Simulation summary

Q: What does PBEsol give for Ir on Ga's site in beta-Ga2O3 in C2/m (octahedral Ga site, neutral)?
A: The interatomic separation r(Ir-O) for the 4 O atoms closest to Ir is 2.04 Å, the Ir–O bond-stretching force constant (4 nearest O neighbours) is 11.9 eV/Å², the d(Ir–O) for the 5th–6th nearest O atoms is 2.06 Å and the Ir–O stretching force constant for the 5th to 6th nearest O atoms is 9.7 eV/Å².